Q: What does transition-state theory on HSE06-D3(BJ)//r2SCAN+rVV10 give for the reaction Si-H* + SiH3Me → Si-SiH2Me* + H2 (ligand exchange on a hydrogen-ended surface) on Si(100)-(2×1), with one H on each dimer atom (1.18 nm² cell) (remark: not checked against measurements; a lower path may exist)?
A: The log10 k for the surface reaction of the adsorbed reactant (k in s⁻¹, 300 °C) is -9.0 and the log10 k for the surface reaction of the adsorbed reactant (k in s⁻¹, 400 °C) is -6.0.

Task: estimate the transition-state theory on HSE06-D3(BJ)//r2SCAN+rVV10 result for the reaction Mg-O-H* + SiCl4 → Mg-O-SiCl3* + HCl (next cycle's ligand exchange; following O-H* + MgCp2 → O-Mg(C5H5)* + CpH and then O-Mg(C5H5)* + H2O → O-Mg(OH)* + CpH; the grafted Mg is bonded to two O and one OH of the surface) on α-cristobalite SiO2(101) with 4.9 single silanols per nm² (1.63 nm² cell) (remark: r2SCAN+rVV10 missed its lab check on barriers; a higher saddle may lie on the way; the products lie above the transition state; the starting surface has a lower form).
Answer: common logarithm of the barrier-crossing rate constant in s⁻¹, starting from an intermediate, T = 100 °C 8.0, common logarithm of the barrier-crossing rate constant in s⁻¹, starting from an intermediate, T = 200 °C 8.9, common logarithm of the barrier-crossing rate constant in s⁻¹, starting from an intermediate, T = 300 °C 9.4 and common logarithm of the barrier-crossing rate constant in s⁻¹, starting from an intermediate, T = 400 °C 9.8

Task: estimate the transition-state theory on HSE06-D3(BJ)//r2SCAN+rVV10 result for the etch step *OH + *OH → *O + H2O(g) (H2O forming from OH and a neighbouring OH; once the site has reacted with 2 HCl) on bare GeO2 rutile (110) (cell area 1.07 nm²) (remark: not checked against measurements; sensitive to the slab's thickness; the initial surface may have a lower form; the products lie above the transition state).
Answer: log10(k/s⁻¹) for barrier crossing at 25 °C -22.7, log10(k/s⁻¹) for barrier crossing at 250 °C -7.1 and log10(k/s⁻¹) for barrier crossing at 600 °C 1.2

Q: What does transition-state theory on RPBE//r2SCAN+rVV10 give for the reaction CH2CH(CH3)2* → H* + CH2C(CH3)2(g) (β-hydride elimination; the group's β H atom goes to a surface Ge atom that is two bonds from its site) at the two atoms of one dimer (Ge-CH2CH(CH3)2 and Ge-H) on clean Ge(001)-(2×1) apart from the reaction site (2.56 nm² supercell) (remark: not checked against measurements)?
A: The log10 of the rate constant in s⁻¹ at 300 °C is 2.6, the log10 of the rate constant in s⁻¹ at 400 °C is 4.2 and the log10 of the rate constant in s⁻¹ at 500 °C is 5.4.

Q: What does transition-state theory on rev-vdW-DF2//r2SCAN+rVV10 give for the reaction O-SiH(NMe2)2* + H2O → O-SiH(NMe2)(OH)* + HNMe2 (co-reactant's ligand exchange; following O-H* + SiH(NMe2)3 → O-SiH(NMe2)2* + HNMe2; the grafted Si is bonded to one O of the surface) on hydroxylated α-Al2O3(0001) with 15.3 bridging OH per nm² (cell area 1.37 nm²) (remark: r2SCAN+rVV10 missed its lab check on barriers; a higher saddle may lie on the way)?
A: The log10 k for the surface reaction of the adsorbed reactant (k in s⁻¹, 300 °C) is -3.7 and the log10 k for the surface reaction of the adsorbed reactant (k in s⁻¹, 400 °C) is -1.4.

Task: estimate the transition-state theory on HSE06-D3(BJ)//r2SCAN+rVV10 result for the ligand transfer F* + AlH(CH3)2 → H* + AlF(CH3)2, which hands H to a top In atom (originally bonded to 3 O and 3 F) on fluorinated (111) surface of cubic bixbyite In2O3, 3.4 F atoms/nm² (1.78 nm² supercell) (remark: r2SCAN+rVV10 missed its lab check on barriers; a higher saddle may lie on the way; a lower path may exist; the barrier may be largely the molecule's release from another site; the products lie above the transition state; the reagent may bind far more strongly at the surface's O).
Answer: log10 k (k in s⁻¹) at 150 °C, starting from the adsorbed state -0.6, log10 k (k in s⁻¹) at 250 °C, starting from the adsorbed state 2.1 and log10 k (k in s⁻¹) at 350 °C, starting from the adsorbed state 3.9

Task: estimate the transition-state theory on HSE06-D3(BJ)//r2SCAN+rVV10 result for the reaction SiH3* → SiH2* + H* (decomposition of an adsorbed fragment; the group's H moves to a surface Al atom that is three or more bonds from its site, and its Si atom bonds to a surface N atom that is two bonds from its site) at two bonded surface atoms (Al-H and N-SiH3) on otherwise adsorbate-free AlN(10-10) (cell area 1.23 nm²) (remark: r2SCAN+rVV10 missed its lab check on barriers).
Answer: log₁₀(k/s⁻¹) for barrier crossing at 1100 °C 8.2, log₁₀(k/s⁻¹) for barrier crossing at 1350 °C 8.9 and log₁₀(k/s⁻¹) for barrier crossing at 1600 °C 9.5

Q: What does transition-state theory on RPBE//r2SCAN+rVV10 give for the reaction Me* + H* → CH4 (ligand's removal by adsorbed hydrogen; following CH4 → Me* + H*) on pristine Co(0001) surface (0.84 nm² supercell) (remark: not checked against measurements; a higher saddle may lie on the way)?
A: The log10 of the rate constant in s⁻¹ at 100 °C is 0.2, the log10 of the rate constant in s⁻¹ at 200 °C is 3.1, the log10 of the rate constant in s⁻¹ at 300 °C is 5.0 and the log10 of the rate constant in s⁻¹ at 400 °C is 6.4.